DFT results

With r²SCAN, we obtain for KB3N2H12 (Cmcm, orthorhombic) an electrons per atom (filled shells, H 1s) of 0.8 and a band centre from the valence band top (filled shells, H 1s) of -2.68 eV. Calculations on Mn3Pd5Sn2 (R-3m, rhombohedral) with r²SCAN yield an electrons per atom (filled shells, Sn 5p) of 3.1 and a band centre from the Fermi level (filled shells, Sn 5p) of -3.84 eV. Calculations on Sc3NiAg (Fmmm, orthorhombic) with r²SCAN yield an electrons per atom (filled shells, Sc 3d) of 1.9, a band centre from the Fermi level (filled shells, Sc 3d) of -1.55 eV, an electrons per atom (filled shells, Ni 3d) of 8.8, a band centre from the Fermi level (filled shells, Ni 3d) of -2.39 eV, an electrons per atom (filled shells, Ag 4d) of 9.7 and a band centre from the Fermi level (filled shells, Ag 4d) of -5.27 eV. Calculations on LaHBr2 (P63/mmc) with r²SCAN+rVV10 yield an electrons per atom (filled shells, La 5d) of 1.8, an electrons per atom (filled shells, La 4f) of 0.2, a band centre from the valence band top (filled shells, La 4f) of -0.82 eV, an electrons per atom (filled shells, H 1s) of 1.1, a band centre from the valence band top (filled shells, H 1s) of -1.10 eV and an electrons per atom (filled shells, Br 4p) of 5.3. Calculations on Ca3AuSn3Bi2 (P-62m) with r²SCAN+rVV10 yield an electrons per atom (filled shells, Bi 6s) of 1.8, a band centre from the Fermi level (filled shells, Bi 6s) of -11.18 eV, an electrons per atom (filled shells, Bi 6p) of 4.1 and a band centre from the Fermi level (filled shells, Bi 6p) of -2.68 eV. Calculations on Ba2AgGa4Al3 (P-4m2) with r²SCAN yield an electrons per atom (filled shells, Ga 4p) of 2.5, a band centre from the Fermi level (filled shells, Ga 4p) of -2.57 eV, an electrons per atom (filled shells, Al 3p) of 2.3 and a band centre from the Fermi level (filled shells, Al 3p) of -3.09 eV. Calculations on KHg2RuCl8 (P-1, triclinic) with r²SCAN+rVV10 yield an electrons per atom (filled shells, K 3p) of 6.0, a band centre from the valence band top (filled shells, K 3p) of -12.66 eV, an electrons per atom (filled shells, Hg 5d) of 10, a band centre from the valence band top (filled shells, Hg 5d) of -6.03 eV, an electrons per atom (filled shells, Ru 4d) of 6.5 and a band centre from the valence band top (filled shells, Ru 4d) of -2.29 eV. With r²SCAN+rVV10, we obtain for C3H8NaO6P (P21/c, monoclinic) an electrons per atom (filled shells, O 2p) of 4.9 and a band centre from the valence band top (filled shells, O 2p) of -3.40 eV. With r²SCAN+rVV10, we obtain for C3H10Br3NSn (P21, monoclinic) an electrons per atom (filled shells, N 2p) of 2.7, a band centre from the valence band top (filled shells, N 2p) of -7.30 eV, an electrons per atom (filled shells, H 1s) of 0.6, a band centre from the valence band top (filled shells, H 1s) of -5.74 eV, an electrons per atom (filled shells, Sn 5s) of 1.9 and a band centre from the valence band top (filled shells, Sn 5s) of -5.08 eV. With r²SCAN+U, we obtain for Eu2VMoO6 (P-1, triclinic) an electrons per atom (filled shells, Eu 5d) of 1.0, a band centre from the Fermi level (filled shells, Eu 5d) of -4.88 eV, an electrons per atom (filled shells, Eu 4f) of 6.6, a band centre from the Fermi level (filled shells, Eu 4f) of -0.62 eV, an electrons per atom (filled shells, V 3d) of 3.1 and a band centre from the Fermi level (filled shells, V 3d) of -3.00 eV. With r²SCAN, we obtain for YRh4P2 (P42/mnm, tetragonal) an electrons per atom (filled shells, Y 4d) of 2.1, a band centre from the Fermi level (filled shells, Y 4d) of -3.30 eV, an electrons per atom (filled shells, Rh 4d) of 8.2, a band centre from the Fermi level (filled shells, Rh 4d) of -2.99 eV, an electrons per atom (filled shells, P 3p) of 3.4 and a band centre from the Fermi level (filled shells, P 3p) of -5.34 eV. Calculations on SrNb2As2 (I4/mmm) with r²SCAN yield an electrons per atom (filled shells, Nb 4d) of 4.3, a band centre from the Fermi level (filled shells, Nb 4d) of -2.21 eV, an electrons per atom (filled shells, As 4s) of 1.6, a band centre from the Fermi level (filled shells, As 4s) of -11.31 eV, an electrons per atom (filled shells, As 4p) of 4.0 and a band centre from the Fermi level (filled shells, As 4p) of -3.37 eV. With r²SCAN+rVV10, we obtain for HgGaAlTe2Se2 (C2, monoclinic) an electrons per atom (filled shells, Hg 5d) of 10, a band centre from the valence band top (filled shells, Hg 5d) of -6.67 eV, an electrons per atom (filled shells, Ga 4s) of 1.1, a band centre from the valence band top (filled shells, Ga 4s) of -7.03 eV, an electrons per atom (filled shells, Ga 4p) of 1.8 and an electrons per atom (filled shells, Al 3p) of 1.8. Calculations on ordered Sr3.5Ca0.5PdO6 (R32, rhombohedral) with r²SCAN yield an electrons per atom (filled shells, Pd 4d) of 7.9, a band centre from the valence band top (filled shells, Pd 4d) of -3.69 eV, an electrons per atom (filled shells, O 2p) of 5.2 and a band centre from the valence band top (filled shells, O 2p) of -1.87 eV. Calculations on RbIn2PuI6 (R3, rhombohedral) with r²SCAN+U yield an electrons per atom (filled shells, Rb 4p) of 6.0, a band centre from the valence band top (filled shells, Rb 4p) of -10.98 eV, an electrons per atom (filled shells, In 5s) of 1.9, a band centre from the valence band top (filled shells, In 5s) of -2.87 eV, an electrons per atom (filled shells, In 5p) of 0.9 and an electrons per atom (filled shells, Pu 6d) of 2.0. Calculations on KZn4SbO7 (P63mc) with r²SCAN yield an electrons per atom (filled shells, K 3p) of 6.0, a band centre from the valence band top (filled shells, K 3p) of -11.94 eV, an electrons per atom (filled shells, Zn 3d) of 9.9, a band centre from the valence band top (filled shells, Zn 3d) of -4.38 eV, an electrons per atom (filled shells, Sb 5s) of 0.7 and a band centre from the valence band top (filled shells, Sb 5s) of -8.32 eV. Calculations on InCrTe2 (R-3m, rhombohedral) with r²SCAN+rVV10 yield an electrons per atom (filled shells, In 5s) of 1.6, a band centre from the Fermi level (filled shells, In 5s) of -4.43 eV, an electrons per atom (filled shells, In 5p) of 1.4, an electrons per atom (filled shells, Cr 3d) of 4.8, a band centre from the Fermi level (filled shells, Cr 3d) of -2.51 eV and an electrons per atom (filled shells, Te 5s) of 1.7. Calculations on Sr2SnBiN (P4/mmm) with r²SCAN+rVV10 yield an electrons per atom (filled shells, Sn 5s) of 1.6, a band centre from the Fermi level (filled shells, Sn 5s) of -6.75 eV, an electrons per atom (filled shells, Sn 5p) of 2.2, a band centre from the Fermi level (filled shells, Sn 5p) of -2.68 eV, an electrons per atom (filled shells, Bi 6s) of 1.8 and a band centre from the Fermi level (filled shells, Bi 6s) of -10.76 eV. With r²SCAN+U, we obtain for SrNpVO6 (P312) an electrons per atom (filled shells, O 2p) of 4.7 and a band centre from the valence band top (filled shells, O 2p) of -3.61 eV. With r²SCAN, we obtain for NbNiRu (Amm2, orthorhombic) an electrons per atom (filled shells, Nb 4d) of 4.2, a band centre from the Fermi level (filled shells, Nb 4d) of -3.11 eV, an electrons per atom (filled shells, Ni 3d) of 8.8, a band centre from the Fermi level (filled shells, Ni 3d) of -2.27 eV, an electrons per atom (filled shells, Ru 4d) of 7.3 and a band centre from the Fermi level (filled shells, Ru 4d) of -2.94 eV. Calculations on CrSe3 (P21/m, monoclinic) with r²SCAN+rVV10 yield an electrons per atom (filled shells, Cr 3d) of 4.9, a band centre from the valence band top (filled shells, Cr 3d) of -2.69 eV, an electrons per atom (filled shells, Se 4p) of 4.3 and a band centre from the valence band top (filled shells, Se 4p) of -3.66 eV. Calculations on La2RuCuN (P4/mmm) with r²SCAN yield an electrons per atom (filled shells, Cu 3d) of 9.7, a band centre from the Fermi level (filled shells, Cu 3d) of -2.91 eV, an electrons per atom (filled shells, N 2p) of 3.9 and a band centre from the Fermi level (filled shells, N 2p) of -4.89 eV. With r²SCAN, we obtain for Y2Pd2Pb (P4/mbm) an electrons per atom (filled shells, Pb 6p) of 2.9 and a band centre from the Fermi level (filled shells, Pb 6p) of -2.54 eV. With r²SCAN, we obtain for Ti3Zn2O (P4132, cubic) an electrons per atom (filled shells, Ti 3d) of 3.0, a band centre from the Fermi level (filled shells, Ti 3d) of -1.71 eV, an electrons per atom (filled shells, Zn 3d) of 9.9, a band centre from the Fermi level (filled shells, Zn 3d) of -7.37 eV, an electrons per atom (filled shells, O 2p) of 4.9 and a band centre from the Fermi level (filled shells, O 2p) of -7.17 eV.